DFT results

Within LDA, a bilayer of α-In2Se3-type In2S3 (fourfold side down) midway between AbBcA BaAcB and AbBcA CbBaC stacking (site letters run upward through the stack, cations lowercase and anions uppercase) (remark: not checked against measurements; rough, as the gap is nearly or fully closed; a layer's own planes slip at some shifts, so it may keep its form only by symmetry) is found to have an energy relative to AbBcA BaAcB stacking of 21.73 meV per unit cell, a vertical distance between the nearest atomic planes of adjacent layers of 2.956 Å and an electrostatic potential offset between vacuum plateaus (top minus bottom) of -2708.4 mV.
Within r2SCAN+rVV10, a bilayer of α-In2Se3 (fourfold side down) with its upper layer shifted 7/12 of the cell's long diagonal from AbBcA AcCbA stacking (sites lettered from the bottom, anions in capitals, AbBcA BaAcB is at 1/3) (remark: not checked against measurements; rough, as the gap is nearly or fully closed; a layer's own planes slip at some shifts, so it may keep its form only by symmetry) is found to have an energy relative to AbBcA BaAcB stacking of 11.32 meV per unit cell, a vertical distance between the nearest atomic planes of adjacent layers of 3.165 Å and an electrostatic potential offset between vacuum plateaus (top minus bottom) of -2498.1 mV.
a bilayer of α-In2Se3-type Ga2S3 (fourfold side down) in AbBcA AcCbA stacking (site letters run upward through the stack, cations lowercase and anions uppercase) was studied in HSE06-D3(BJ) on r2SCAN+rVV10 geometries (remark: not checked against measurements; sensitive to the layer spacing, which this method didn't relax), where its energy relative to AbBcA BaAcB stacking equals 98.97 meV per unit cell.
Within LDA, a bilayer of α-In2Se3-type Ga2Se3 (fourfold side down) in AbBcA CbBaC stacking (sites lettered from the bottom, anions in capitals) (remark: not checked against measurements; rough, as the gap is nearly or fully closed) is found to have an energy relative to AbBcA BaAcB stacking of 1.33 meV per unit cell, a vertical distance between the nearest atomic planes of adjacent layers of 3.045 Å, an electrostatic potential offset between vacuum plateaus (top minus bottom) of -2156.8 mV, an interlayer C-mode frequency (rigid-layer approximation) of 13.2 cm^-1 and a rigid-layer breathing mode frequency of 22.7 cm^-1.